First-principles data

amorphous InZnO_x (In/Zn = 2/1), O atom (bonded to 3 In; 3.35 Å from the defect) at interstitial H (charge +1; as a hydroxyl; nearest metals Zn at 2.3 Å, In at 2.6 Å, In at 2.7 Å, In at 2.8 Å and In at 3.0 Å) by LAK on r2SCAN geometries (remark: such values missed their lab check; a learned potential made the glass) → C_Q(¹⁷O) 2.90 MHz
amorphous InGaO_x (In/Ga = 3/1), O atom (bonded to 3 In and 1 Ga; 3.24 Å from the defect) at interstitial H (charge -1; as a hydroxyl; nearest metals In at 2.5 Å, In at 2.6 Å, In at 2.8 Å, In at 3.0 Å and In at 3.3 Å) by LAK on r2SCAN geometries (remark: such values missed their lab check; a learned potential made the glass; it may ionize in a larger cell; metals trap two of the electrons, and in HSE06 such forms are almost never as stable as charge +1) → C_Q(¹⁷O) -1.55 MHz
amorphous In-Ga-Zn-O (In:Ga:Zn = 1:3:6), O atom (bonded to 4 Zn; 2.59 Å from the defect) at an O vacancy holding one H (charge -1; as H on metal; the missing O was bonded to 1 In, 1 Ga and 2 Zn; nearest metals Zn at 1.9 Å, Zn at 2.0 Å, Ga at 2.0 Å, In at 2.2 Å and Zn at 2.8 Å) by DFT (r2SCAN) (remark: such values missed their lab check; a learned potential made the glass; it may ionize in a larger cell; metals trap two of the electrons, and in HSE06 such forms are almost never as stable as charge +1; the sign means little, as η is near 1) → C_Q(¹⁷O) 1.62 MHz, electric-field-gradient (EFG) asymmetry η 0.94
amorphous InGaO_x (In/Ga = 1/2), O atom (bonded to 2 In and 1 Ga at 1.79 to 2.30 Å), sample 5, generated by quenching, no defect introduced by HSE06 on r2SCAN geometries (remark: such values missed their lab check; a learned potential made the glass) → C_Q(¹⁷O) 6.00 MHz
amorphous InZnO_x (In/Zn = 1/5), O atom (bonded to 1 In and 3 Zn; 2.76 Å from the defect) at two interstitial H from a split H2 (charge 0; as one H on metal and a hydroxyl; the metals nearest to either H are Zn at 1.6 Å, Zn at 2.4 Å, Zn at 2.5 Å, In at 2.6 Å and In at 2.7 Å) by HSE06 on r2SCAN geometries (remark: such values missed their lab check; a learned potential made the glass; includes a lasting rearrangement of the glass) → C_Q(¹⁷O) 2.63 MHz
amorphous In-Ga-Zn-O (In:Ga:Zn = 4:1:1), O atom (bonded to 2 In and 1 Zn; to 3 In and 1 Zn without the defect; 1.77 Å from the defect) at interstitial H (charge +1; as a hydroxyl; nearest metals Ga at 2.7 Å, In at 2.7 Å, In at 2.8 Å, In at 2.9 Å and In at 3.0 Å) by HSE06 on r2SCAN geometries (remark: such values missed their lab check; a learned potential made the glass; includes a lasting rearrangement of the glass) → C_Q(¹⁷O) 3.12 MHz
amorphous InGaO_x (In/Ga = 1/5), O atom (bonded to 3 Ga; 3.18 Å from the defect) at an O vacancy (charge +2; the missing O was bonded to 3 Ga; nearest metals Ga at 2.1 Å, Ga at 2.4 Å, Ga at 3.0 Å, Ga at 3.1 Å and Ga at 3.6 Å) by LAK on r2SCAN geometries (remark: such values missed their lab check; a learned potential made the glass; includes a lasting rearrangement of the glass) → C_Q(¹⁷O) -3.38 MHz
amorphous In-Ga-Zn-O (In:Ga:Zn = 1:1:2), O atom (bonded to 1 In and 2 Ga; 3.41 Å from the defect) at an O vacancy with one H 3.1 Å away (charge -1; as H on metal; the missing O was bonded to 2 Ga and 1 Zn; the metals nearest to the vacant site are In at 1.8 Å, Zn at 2.1 Å, Ga at 2.7 Å, In at 3.0 Å and Ga at 3.1 Å) by DFT (r2SCAN) (remark: such values missed their lab check; a learned potential made the glass; it may ionize in a larger cell; metals trap two of the electrons, and in HSE06 such forms are almost never as stable as charge +1) → C_Q(¹⁷O) -3.38 MHz, electric-field-gradient (EFG) asymmetry η 0.72